Computed values

crystal  case  theory  remark  standard deviation over sites of the transition level above valence band (+2/+1) [eV]  standard deviation over sites of the transition level above valence band (+1/0) [eV]  standard deviation over sites of the transition level above valence band (0/-1) [eV]  standard deviation over sites of the transition level above valence band (+1/-1) [eV]
melt-quenched amorphous SiNO (atomic ratio Si:N:O = 40:40:20)  Si antisite on the N site  HSE06 hybrid DFT  this method failed its lab check in oxides; a learned potential made the glass  0.25  0.95  0.76  0.81